First-principles data

[DD-r2SCAN] wurtzite GaN [P63mc], Pt on Ga's site, net spin 2 μB at charge +1 and 3 μB at charge 0 (remark: such values missed their lab check): vertical emission energy if radiative (electron capture at charge +1) = 1.94 eV, vertical photoionization energy (electron release from charge 0) = 3.08 eV, vertical emission energy if radiative (hole capture at charge 0) = 0.61 eV, vertical photoionization energy (hole release from charge +1) = 1.75 eV
[LDA] (001)-oriented SrTiO3/CaTiO3 perovskite superlattice, 1 and 1 cation planes in turn, stress-free, space group Pmc21, pseudocubic axes a ≤ b (remark: not checked against measurements): lattice constant a = 3.820 Å, lattice constant b = 3.820 Å, lattice constant c = 3.807 Å, volume per formula unit = 55.54 Å³, mean bond angle at the anions that join octahedra = 159.6 degrees, largest deviation of a cell angle from 90° = 0.3 degrees
[TASK] O vacancy near the amorphous SiO2/amorphous InGaZnO4 interface, d = 4.3 Å from interface 2 into a-SiO2, local coordination 2 × Si (remark: one site in one model; shallow levels aren't counted; includes a wider rearrangement of the stack): stable charge with the Fermi level at the VBM of amorphous InGaZnO4 = 2 e, stable charge with the Fermi level at the CBM of amorphous InGaZnO4 = 0.00 e
[r2SCAN with half a core hole] amorphous indium gallium zinc oxide with an atomic ratio of In:Ga:Zn = 1:3:2, O atom (neighbours Zn at 1.96 Å (which has 5 O), Zn at 2.05 Å (5 O), Zn at 2.05 Å (5 O), In at 2.11 Å (6 O)), defect-free, melt-quenched sample 3, broadened by 1 eV, energy scale aligned to the experimental peak of ZnO (remark: not checked against measurements; a learned potential made the glass): peak cross-section of the O K-edge absorption (1st of 3 peaks) = 1.18 Mb, peak cross-section of the O K-edge absorption (2nd of 3 peaks) = 0.66 Mb, peak cross-section of the O K-edge absorption (3rd of 3 peaks) = 0.94 Mb
[ωB97M-V//ωB97X-D3(BJ)] gas-phase dissociative ionization e⁻ + InMe2(NMe2) → InMe2 + NMe2⁺ + 2 e⁻ (remark: not checked against measurements; a ground state's spin is unsure; the ion is taken intact, though it has a lower isomer): thermochemical threshold energy at 0 K = 11.51 eV
[optB88-vdW//rev-vdW-DF2] transfer of the trimethylenemethane ligand from adsorbed Ru(tmm)(CO) to the Ru(10-11) surface to leave adsorbed Ru(CO), tmm: trimethylenemethane (remark: this method puts whole depositions too far uphill): reaction energy (each species adsorbed separately) = -0.08 eV
[r²SCAN] a-InGaZnO4 (low density, 5.53 g/cc), In atom (neighbours O at 2.10, 2.11, 2.11, 2.19 and 2.21 Å; nearest metal Ga at 3.12 Å; 5.01 Å from the defect) at an O vacancy (charge +1; the missing O was bonded to 3 In and 1 Ga; nearest metals In at 1.7 Å, Ga at 2.0 Å, In at 2.5 Å, In at 2.5 Å and Zn at 3.3 Å) (remark: a learned potential made the glass; this form is never the stable one in HSE06): net s spin on the atom (in its PAW sphere) = 0.005 electrons, net p spin on the atom (in its PAW sphere) = 0.002 electrons, net d spin on the atom (in its PAW sphere) = 0.001 electrons
[HISS] interfacial Si dangling bond with two Si and one Ge neighbours at HfO2/SiO2 on Si0.75Ge0.25(001) coherently strained to Si, 0.4 Å into the Si0.75Ge0.25 from interface 1, the upper (001) face of Si0.75Ge0.25 against SiO2, total charge +1, reaction: Si-H + H on an anion → bare Si + H2 (remark: one path at one site in one model; the reactants have a lower arrangement; the same calculation in HSE06 missed its lab check): forward barrier = 1.27 eV, reaction energy (final less initial state) = 0.40 eV
[r2SCAN on r2SCAN+rVV10 geometries] amorphous Si44N62H26 (a model of SiN:H at 20 at.% H concentration), reaction Si-N + HF → Si-F + H-N of one molecule with one Si-N bond, for a single typical 1.76 Å bond, target Si 4-fold coordinated by N, leaving N attached to 1 H and 2 Si at 103° and 121° to the bond (remark: barely checked against measurements; the glass is a bond-switching model; probably about 0.2 eV too low, to judge by coupled cluster on molecules; the attacked bond doesn't fully break): transition-state energy (relative to the free gas and the empty glass) = 0.81 eV, activation barrier (from the molecule's lowest state beside the bond) = 0.80 eV
[r2SCAN+rVV10] free-standing (010)-cut slab of Pbca TiO2 (brookite) containing 8 layers of metal atoms, orientation given in the axes of a 9.2 × 5.4 × 5.1 Å cell, both faces clean (remark: not checked against measurements): mean bond length of O bound to 2 cations (at the surface) = 1.83 Å, mean Bader charge of O bound to 2 cations (at the surface) = -1.08 e, mean bond length of O bound to 3 cations (at the surface) = 1.94 Å, mean Bader charge of O bound to 3 cations (at the surface) = -1.17 e
[r2SCAN+SOC] InLi [Fd-3m], crystal structure from r2SCAN (remark: the lattice has imaginary phonons at 295 K in one or more functionals): product ρλ of resistivity and mean free path (constant mean free path) = 50.0 ×10⁻¹⁶ Ω m²
[DD-r2SCAN] monoclinic hafnia, N-H pair (N_i–H_i), net magnetization 1 μB (q = +3), 0 μB (q = +2), metastable geometry for q = +2 (remark: the pair isn't bound at some charges): transition level above valence band (+3/+2) = 2.31 eV, transition level below conduction band (+3/+2) = 4.27 eV
[ωB97M-V//ωB97X-D3(BJ)] gas-phase dissociative electron attachment e⁻ + Si(iBu)Cl2 → SiCl2 + iBu⁻ (remark: not checked against measurements): thermochemical threshold energy at 0 K = 1.75 eV
[r2SCAN on HSE06 geometries] alpha-quartz silicon dioxide [P3_221], H-B pair (H_i–B_Si), charge -1, spin 1/2, about C1 symmetry, nucleus: O with 2 Si at 1.61 Å, 2.43 Å from the atom with the most spin (remark: this charge is never the stable one; in a test radical the isotropic part was over 25% off the all-electron value): isotropic ¹⁷O hyperfine coupling a = -14.6 MHz, axial ¹⁷O hyperfine coupling b (A∥ = a + 2b) = -4.01 MHz
[r2SCAN-D4//PBE0-D3(BJ)] gas-phase reaction Ge(acnac)2 → Ge(acnac) + acnac, acnac: 4-methylamino-3-penten-2-onato (remark: not checked against measurements): bond dissociation enthalpy at 298 K = 285.8 kJ/mol
[HISS + one-dimensional multiphonon theory with HSE06 coupling] HfSiO4 [I41/amd], vacancy of O, net spin 0 μB at charge 0 and 1 μB at charge -1 (remark: one charge is never the lowest (negative U); the carrier changes its orbital on the way; from an extrapolated curve; near or past the s-wave limit, so it only shows fast capture; depends on where the coupling is taken; such values missed their lab check badly, and real capture can be far faster): direct multiphonon capture cross-section at 300 K (electron capture at charge 0) = 7.5e-15 cm²
[r²SCAN] polar orthorhombic Hf0.5Zr0.5O2 (space group 29) with cation-site Sr at 9.38% and compensating O vacancies on 4.69% of the O sublattice, zero stress, one Zr15Hf14Sr3O61 special quasirandom structure (SQS) (remark: not checked against measurements): lattice constant a = 5.287 Å, lattice constant b = 5.105 Å, lattice constant c = 5.161 Å
[HSE06//r2SCAN+rVV10] a rearranged form of amorphous Si3N4 with NH2 and NH, after adsorbing 5.2 HF per nm², 1.16 nm² cell (remark: a rebuilt layer, which a real surface needn't reach; one patch of a glass that a learned potential made): shift of the vacuum level from the unmodified surface (against the potential deep in the slab) = 0.27 eV
[GGA-PBEsol] LiNbO3 (LN) [R3c], LiNbO3-type, (11-20)[1-100] shear, other stress components relaxed (remark: not checked against measurements): engineering shear strain at the peak stress = 17.5 %
[r2SCAN+rVV10] Mg and Ti co-doped wurtzite Al0.67Sc0.33N (8.33% and 8.33% of cation sites, respectively), stress-free, single Al24Sc16Ti4Mg4N48 special quasirandom structure, lowest-barrier path found without constraints for polarization reversal in 48 formula units: volume per cation site (at the transition state) = 22.87 Å³, c/a ratio (at the transition state) = 1.335, calculated band gap (at the transition state) = 1.45 eV
[CCSD(T)//ωB97X-D3(BJ)] the gas-phase ion-pair formation e⁻ + PH2Br → PH2⁺ + Br⁻ + e⁻ (remark: not checked against measurements): thermochemical threshold energy at 0 K = 9.18 eV
[optB88-vdW//rev-vdW-DF2] reaction RhH(PF3)4(g) + 9/4 O2(g) → Rh(s) + 4 POF3(g) + 1/2 H2O(g) (remark: this method missed its lab check, putting depositions too far uphill): electronic reaction energy = -10.40 eV, reaction free energy with each gas at 1 bar (200 °C) = -10.94 eV, reaction free energy with each gas at 1 bar (300 °C) = -11.07 eV, reaction free energy with each gas at 1 bar (400 °C) = -11.18 eV
[LAK + Landauer transport] fcc-Cu bicrystal with interstitial C at the asymmetric Σ27 (1 -4 1)/(-11 -4 5) interface, 35.4° misorientation, site no. 1 of 65 in order of increasing energy from a machine-learning potential, 1.23 solutes per nm² (remark: the same calculation in r2SCAN missed its lab check on pure metals' clean boundaries; the solute changed the boundary's structure): specific resistance added to the clean boundary's = 0.118 fΩ m², specific resistance = 0.289 fΩ m², mean electron reflection probability = 24.6 %, Landauer conductance per area = 0.8508 ×10¹⁵ S/m²
[binary-encounter-Bethe (BEB) theory on Hartree-Fock orbitals with an ωB97M-V threshold] gaseous Mo(NtBu)Cl2, name: (tert-butylimido)dichloromolybdenum (remark: not checked against measurements; Hartree-Fock's electronic state may differ from DFT's): electron-impact ionization rate coefficient (Maxwellian electrons, kT = 2 eV) = 4.2e-16 m³/s, electron-impact ionization rate coefficient (Maxwellian electrons, kT = 3 eV) = 3.6e-15 m³/s, electron-impact ionization rate coefficient (Maxwellian electrons, kT = 5 eV) = 2.6e-14 m³/s, electron-impact ionization rate coefficient (Maxwellian electrons, kT = 10 eV) = 1.4e-13 m³/s